formula & space group & case & observed & theory & remark & result \\
\hline
AuCClSe & Cmcm, #63 & ε$_{biax}$ = -1.5% in the (010) plane, all other strains zero & - & r2SCAN+D3(BJ) & doubtful & electron effective mass 0.94 electron masses \\
Mn3Co & I4/mmm & - & - & PET-OMat-S (machine-learned potential) & - & lowest optical phonon at the zone centre (negative if imaginary) 166.1 cm⁻¹ \\
CoMgMn$_{2}$ & F$\bar{4}$3m, #216 & - & - & r2SCAN & not the ground state & magnetic moment 2.12 μB per atom \\
As$_{2}$CdNa$_{4}$ & R$\bar{3}$m, #166 & +2.4% isotropic strain within the (0001) plane & - & PBEsol & - & hole mass (harmonic mean over directions) 0.611 m_e; energy relative to the unstrained cell 4.715 meV/atom; mean in-plane stress, positive in tension 1.073 GPa \\
SnO2 & I4/m & +2.25% shear strain between [100] and [001] & unstrained SnO2 (rutile, P42/mnm): band gap = 3.6 eV (direct, low temperature) & GW (G0W0@r2SCAN) & - & calculated band gap 3.85 eV \\
H$_{6}$Mg$_{2}$Ru & Fm$\bar{3}$m, #225 & at 6 GPa & - & MS2 & - & calculated smallest direct gap 3.733 eV \\
Ni2AlIn & Pmma & +2.4% shear strain between [010] and [100] & - & MACE-MPA-0 (machine-learned potential) & - & energy relative to the unstrained cell 1.178 meV/atom; shear stress 0.984 GPa \\
C$_{2}$H$_{6}$Ca & P2$_{1}$/c, #14 & - & - & r2SCAN+SOC & - & calculated band gap 3.66 eV \\